Simulation summary

HSE06 ΔSCF on r2SCAN geometries predicts that phosphorus incorporated on the silicon sublattice neighboring a silicon vacancy in tetragonal hafnium(IV) silicate (HfSiO<sub>4</sub>) (space group I4<sub>1</sub>/amd, #141) (charge -3, atom: O with 1 P at 1.54 Å and 2 Hf at 2.19 to 2.40 Å, 1.5 Å from the defect) (remark: such values missed their lab check) has an O 1s BE shift vs. pristine crystal of 0.50 eV. LAK ΔSCF on r2SCAN geometries gives an O atom (of a hydroxyl; neighbours Zn at 1.94 Å (which has 4 O), In at 2.02 Å (4 O); H at 1.025 Å; 1.02 Å from the defect) at an O vacancy holding two H (charge +2; as one H on metal and a hydroxyl; the missing O was bonded to 2 In and 2 Zn; nearest metals Zn at 1.9 Å, Zn at 1.9 Å, In at 2.6 Å, In at 2.9 Å and Zn at 3.3 Å) in amorphous In-Zn mixed oxide with a molar In-to-Zn ratio of 1:5 (remark: a learned potential made the glass; without the cell's charged background, about 0.2 eV higher per unit of positive charge) an O 1s XPS binding energy shift vs. the mean over O atoms in the defect-free film of 0.97 eV. HSE06 ΔSCF on r2SCAN geometries gives an O atom (of a hydroxyl; neighbours Ga at 1.89 Å (which has 4 O), Zn at 2.07 Å (4 O); H at 0.968 Å; 0.97 Å from the defect) at interstitial H (charge -1; as a hydroxyl; nearest metals Ga at 2.4 Å, Zn at 2.6 Å, Zn at 2.7 Å, Zn at 3.1 Å and Ga at 3.2 Å) in amorphous Ga-Zn mixed oxide with a molar Ga-to-Zn ratio of 2:1 (remark: a learned potential made the glass; metals trap two of the electrons; without the cell's charged background, about 0.2 eV higher per unit of positive charge) an O 1s XPS binding energy shift vs. the mean over O atoms in the defect-free film of 1.34 eV. PBEsol ΔSCF on HSE06 geometries gives an O atom (bonded to 1 H at 0.97 Å, 1 Ga at 1.86 Å and 1 In at 2.35 Å; bonded to the added H; 6.3 Å into the amorphous InGaZnO4 from the interface) at C on O's site with added H (charge +5; 5.2 Å into the amorphous InGaZnO4 from the interface) in a stack of amorphous SiO<sub>2</sub> on an amorphous InGaZnO<sub>4</sub> substrate (remark: atoms' shifts narrowly missed their lab check; one small model of the interface; includes a wider rearrangement of the stack; an unsure alignment; atoms move off their sites) a ΔBE (O 1s, same atom, with defect minus without) of 1.27 eV, an O 1s chemical shift due to initial-state effects, relative to the same atom in the defect-free system of 0.76 eV and a final-state term of ΔE<sub>B</sub>(O 1s) relative to the same atom in the defect-free model of 0.51 eV. r2SCAN ΔSCF on HSE06 geometries gives an O atom (bonded to 3 Zn at 1.88 to 2.00 Å and 1 Sn at 2.24 Å; bonded to the added Sn; 6.1 Å into the amorphous InGaZn4O7 from the other interface) at Sn on Zn's site with added H (charge +1; 6.2 Å into the amorphous InGaZn4O7 from the interface) in a stack of amorphous Al<sub>2</sub>O<sub>3</sub> on an amorphous InGaZn<sub>4</sub>O<sub>7</sub> substrate (remark: atoms' shifts narrowly missed their lab check; one small model of the interface; includes a wider rearrangement of the stack) a ΔBE (O 1s, same atom, with defect minus without) of 0.21 eV. HSE06 ΔSCF on r2SCAN+rVV10 geometries gives an O atom (bonded to C, and to Si of the surface; accepting an H bond from O) of intact adsorbed butanal on a-Si<sub>2</sub>N<sub>2</sub>O with 1.7 NH<sub>2</sub>/nm², 3.4 OH/nm² and 3.4 NH/nm² (adsorption density 0.85 nm⁻²) (remark: not checked against measurements; one small patch, and a learned potential made the glass; the surface is metastable, as it has a lower form) a core-level O 1s binding-energy shift (relative to O bonded to C in gaseous butanal) of -1.27 eV. PBEsol ΔSCF on r2SCAN+rVV10 geometries predicts that an O atom (in CH3O3S; bonded to S; one of 2 alike) of reacted MeSO3H (split into CH3O3S (on Si) and H (on O)) on dehydrated a-SiO<sub>2</sub> (strained, exposed Si sites, 1.4 free OH nm⁻²) (adsorption density 0.69 nm⁻²) (remark: not checked against measurements; one small patch, and a learned potential made the glass; the surface is metastable, as it has a lower form; other products may be lower) has a ΔBE(O 1s) relative to gas-phase MeSO3H (O bonded to S) of -0.19 eV. r2SCAN ΔSCF predicts that an O atom (neighbours Ga at 1.80 Å (which has 4 O), Zn at 1.95 Å (4 O), Zn at 1.98 Å (4 O); 3.4 Å from the defect) at an O vacancy (charge 0; the missing O was bonded to 2 Ga and 1 Zn; nearest metals Ga at 1.5 Å, Ga at 1.7 Å, Zn at 2.5 Å, Ga at 3.5 Å and Ga at 3.8 Å) in amorphous Ga-Zn oxide (Ga:Zn = 1:1) (remark: not checked against measurements; a learned potential made the glass) has an O 1s XPS binding energy shift vs. the mean over O atoms in the defect-free film of -0.05 eV. r2SCAN ΔSCF predicts that an O atom (neighbours Ga at 1.83 Å (which has 4 O), Ga at 1.88 Å (4 O), Ga at 1.90 Å (4 O); 3.55 Å from the defect) at an O vacancy with one H 3.9 Å away (charge +1; as H on metal; the missing O was bonded to 3 Ga; the metals nearest to the vacant site are Ga at 1.8 Å, Ga at 2.1 Å, Ga at 2.4 Å, Ga at 2.9 Å and Ga at 3.2 Å) in amorphous Ga-Zn mixed oxide with a molar Ga-to-Zn ratio of 5:1 (remark: not checked against measurements; a learned potential made the glass; without the cell's charged background, about 0.2 eV higher per unit of positive charge) has an O 1s XPS binding energy shift vs. the mean over O atoms in the defect-free film of 0.66 eV. r2SCAN ΔSCF on r2SCAN+rVV10 geometries predicts that an O atom (in OH; bonded to H, and to Si of the surface; donating an H bond to N) of reacted O3 (split into OH (with H from the slab, on Si), O (on Si) and O (on N)) on β-Si3N4(0001) with 6.0 Si-H and 6.0 NH per nm² (adsorption density 0.67 nm⁻²) (remark: not checked against measurements; other products may be lower) has an O 1s core-level shift (CLS) from O bonded to O in the free O<sub>3</sub> molecule of -5.22 eV, an initial-state component of the O 1s binding-energy shift with respect to O bonded to one other O in the free O<sub>3</sub> molecule of -3.76 eV and a final-state contribution ΔE<sub>final</sub> to the O 1s BE shift from O bonded to a neighboring O in gaseous O<sub>3</sub> of -1.46 eV. r2SCAN ΔSCF predicts that an O atom (neighbours Ga at 1.97 Å (which has 4 O), Ga at 2.10 Å (5 O), In at 2.12 Å (6 O), In at 2.23 Å (7 O); 1.89 Å from the defect) at an O vacancy (charge +2; the missing O was bonded to 2 In and 1 Ga; nearest metals Ga at 2.0 Å, In at 2.3 Å, In at 2.5 Å, Ga at 2.7 Å and In at 3.0 Å) in amorphous In-Ga mixed oxide with a molar In-to-Ga ratio of 2:1 (remark: not checked against measurements; a learned potential made the glass; without the cell's charged background, about 0.2 eV higher per unit of positive charge) has an O 1s XPS binding energy shift vs. the mean over O atoms in the defect-free film of 0.74 eV. HSE06 ΔSCF on r2SCAN geometries gives fluorine incorporated on the oxygen sublattice neighboring sodium incorporated on the magnesium sublattice in periclase (magnesium monoxide) (charge 0, atom: O with 5 Mg at 2.00 to 2.09 Å and 1 Na at 2.19 Å, 2.2 Å from the defect) (remark: such values missed their lab check) an O 1s BE shift vs. pristine crystal of -0.47 eV.